Simulation summary

## Fr2Li2SiO4 (P-1)
DFT (r2SCAN) results
energy of formation: -2.32 eV/atom

## Y3IrS2 (I4/mmm)
DFT (r2SCAN) results
colour CIELAB (L*): 61
colour CIELAB (a*): 1
colour CIELAB (b*): -12
colour CIELAB (C*): 12

## CdPH (Ama2)
DFT (r2SCAN) results
electrons per atom (filled shells, Cd 4d): 10
band centre from the valence band top (filled shells, Cd 4d): -8.65 eV
electrons per atom (filled shells, P 3p): 4.3
band centre from the valence band top (filled shells, P 3p): -2.88 eV
electrons per atom (filled shells, H 1s): 1.0
band centre from the valence band top (filled shells, H 1s): -7.26 eV

## FeCo6Zn (P-6m2)
r2SCAN+SOC results
magnetic anisotropy constant: 1.84 MJ/m³
magnetic anisotropy energy: 0.15 meV per magnetic atom
magnetic anisotropy field: 2.7 T
magnetic hardness parameter: 0.88
bound on the energy product: 592 kJ/m³
spin magnetisation: 1.73 T

## Ca(ClO2)2 (Ccce)
r2SCAN+rVV10 results
nearest neighbours (Cl–O): 1.57 Å
nearest neighbours (Ca–O): 2.45 Å

## K3Ce2InS6 (C2/m)
hybrid DFT (HSE06) results
calculated least direct gap: 2.55 eV

## BaThBr6 (Pmma)
r2SCAN+SOC results
r2SCAN gap with the coupling: 2.80 eV

## PrAgSb2 (P4/nmm)
r2SCAN+rVV10 results
plasma frequency: 4.56 eV
rms Fermi velocity: 9.07 ×10⁵ m/s
resistivity times mean free path: 24.5 ×10⁻¹⁶ Ω m²
lowest plasma frequency: 1.59 eV
highest plasma frequency: 5.46 eV
resistivity times mean free path along best axis: 17.5 ×10⁻¹⁶ Ω m²

## TiTaCrRh (F-43m)
DFT (r2SCAN) results
electrons per atom (filled shells, Rh 4d): 8.1
band centre from the Fermi level (filled shells, Rh 4d): -4.10 eV

## Ag2ScSn3Te6 (C2/m)
r2SCAN+rVV10 results
energy of formation: -0.44 eV/atom

## CoRhTeO6 (P-31c)
r2SCAN+U results
nearest neighbours (Te–O): 1.94 Å
nearest neighbours (Rh–O): 1.99 Å
nearest neighbours (Co–O): 2.12 Å

## AgGaSnS4 (I-4)
r2SCAN+rVV10 results
band centre from the valence band top (filled shells, Sn 5s): -8.18 eV
electrons per atom (filled shells, Sn 5p): 1.9
electrons per atom (filled shells, S 3p): 4.6
band centre from the valence band top (filled shells, S 3p): -2.45 eV

## MnCoP (Pnma)
DFT (r2SCAN) results
spin polarisation at Fermi level: -48 %

## Ba2OClF (P3m1)
r2SCAN+rVV10 results
electrons per atom (filled shells, Ba 5p): 6.0
band centre from the valence band top (filled shells, Ba 5p): -10.97 eV
electrons per atom (filled shells, O 2p): 5.5
band centre from the valence band top (filled shells, O 2p): -0.36 eV
electrons per atom (filled shells, Cl 3p): 5.8
band centre from the valence band top (filled shells, Cl 3p): -3.03 eV

## Sc6Mn2Ga (Immm)
DFT (r2SCAN) results
electrons per atom (filled shells, Sc 3d): 1.9
band centre from the Fermi level (filled shells, Sc 3d): -1.25 eV
electrons per atom (filled shells, Mn 3d): 5.8
band centre from the Fermi level (filled shells, Mn 3d): -2.46 eV
electrons per atom (filled shells, Ga 4s): 1.3
band centre from the Fermi level (filled shells, Ga 4s): -6.37 eV

## KNbSe2 (P63/mmc)
DFT (r2SCAN) results
mean electron mass: 0.86 m_e